{"formula": "the aqueous cleavage of the Si-N bond of SiF3-N(SiH3)2 (a cluster model of silicon nitride) by F⁻ with NH4⁺", "case": "3 further explicit waters, etchant at 1 mol/L, its parts already together, associative path", "xc": "PBE0-D3(BJ)/SMD//B3LYP-D4", "remark": "this method missed its lab check", "complexation free energy at 25 °C (reactant complex minus separated reactants) [kJ/mol]": 36.0, "G(first intermediate, adduct) − G(separated reactants) at 25 °C [kJ/mol]": -26.7, "Gibbs free energy change ΔG on going from the separated reactants to the second TS (Si–O bond formation) at 25 °C [kJ/mol]": 5.2, "Gibbs free energy change from the separated reactants to the second intermediate, an adduct, at 25 °C [kJ/mol]": 0.5, "G_rel of the 3rd TS (H transfer, T = 25 °C, zero at separated reactants) [kJ/mol]": 11.8, "G_rel of the 3rd intermediate (adduct, T = 25 °C, zero at isolated reactants) [kJ/mol]": 3.8}
{"formula": "otherwise H-covered Si0.5Ge0.5(001)-2×1", "case": "reaction SiH2Cl2(g) → SiH2Cl* + Cl* (dissociative adsorption) at the two atoms of one dimer (bare Si and bare Si), 2.46 nm² cell", "xc": "transition-state theory on rev-vdW-DF2//r²SCAN+rVV10", "remark": "r2SCAN+rVV10 missed its lab check on barriers; one random arrangement of the alloy", "decadic logarithm of the rate per available site in 1/s, from the gas phase over the barrier, at 1 Torr and 400 °C": 2.5, "decadic logarithm of the rate per available site in 1/s, from the gas phase over the barrier, at 1 Torr and 600 °C": 2.3, "decadic logarithm of the rate per available site in 1/s, from the gas phase over the barrier, at 1 Torr and 800 °C": 2.2, "decadic logarithm of the rate per available site in 1/s, from the gas phase over the barrier, at 1 Torr and 1000 °C": 2.1, "log10 of the rate constant in s⁻¹ from the adsorbed state at 400 °C": 10.6, "log10 of the rate constant in s⁻¹ from the adsorbed state at 600 °C": 10.8}
{"formula": "amorphous TiO2 with 4.1 OH per nm²", "case": "reaction O-H* + MoCl5 → O-MoCl4* + HCl at a full inhibitor layer of aniline (bound by aniline + OH* → C6H6N* + H2O; 2.7 per nm²), 1.46 nm² cell, gas at 10 Pa", "xc": "transition-state theory on r²SCAN+rVV10", "remark": "not checked against measurements; from a constrained structure, not a true saddle; its electronic state is in doubt; one patch of a glass that a learned potential made; the products lie above the transition state; with estimated vibrations", "log10(r_net / s⁻¹) per site at 250 °C, competing reactions neglected": 2.6, "log10(r_net / s⁻¹) per site at 400 °C, competing reactions neglected": 2.0, "log10(r_net / s⁻¹) per site at 550 °C, competing reactions neglected": 1.4}
{"formula": "wurtzite GaN with Mg on 16.7% of the cation sites and Hf on 16.7% of the cation sites", "case": "stress-free, one quasi-random Ga32Mg8Hf8N48 cell", "xc": "HSE06", "remark": "not checked against measurements", "thickness coupling coefficient kt² [%]": 9.0}